First-principles data

DFT (r2SCAN) predicts that Al3BeMn7CrB8 (Pmm2, No. 25) has a density of 5.45 g/cm³, a cohesive energy of 4.86 eV/atom and a states at Fermi level of 0.396 per eV per atom.
r2SCAN+U predicts that RuFe2O5 (P-3c1, No. 165) has a density of 5.94 g/cm³ and a states at Fermi level of 0.143 per eV per atom.
r2SCAN+rVV10 predicts that Sc2Te2S (C2/c, No. 15) has a density of 4.73 g/cm³, an energy above competing phases of 17 meV/atom and a cohesive energy of 4.98 eV/atom.
DFT (r2SCAN) predicts that Sr3BiO5 (P4/mmm) has a density of 6.00 g/cm³, an energy above competing phases of 220 meV/atom and a cohesive energy of 4.66 eV/atom.
DFT (r2SCAN) gives NbIn2O5 (Pbcn, No. 60) a density of 6.08 g/cm³, an energy above competing phases of 56 meV/atom and a cohesive energy of 5.39 eV/atom.
DFT (r2SCAN) predicts that Mg5Si (P4/nmm, No. 129) has a density of 1.88 g/cm³, an energy above competing phases of 19 meV/atom, a cohesive energy of 2.29 eV/atom and a states at Fermi level of 0.24 per eV per atom.
r2SCAN+rVV10 predicts that Ge3As2Se3 (R-3m, No. 166) has a density of 4.91 g/cm³, an energy above competing phases of 44 meV/atom and a cohesive energy of 3.47 eV/atom.
r2SCAN+U predicts that Ga2Ni2O5 (P-1, No. 2) has a density of 6.20 g/cm³.